Simulation summary

[MACE-MPA-0 (machine-learned potential)] intermetallic In2Cu (I4/mcm), P = 20 GPa: enthalpy relative to the Fm-3m structure = -157.2 meV/atom
[MEAM (force field)] Fe3Al (Pm-3m), at 12 GPa: enthalpy relative to the Fm-3m structure = 51.91 meV/atom